1. hexagonal AlMoTi6C4 in P-6m2: HISS calculated band gap 0.0 eV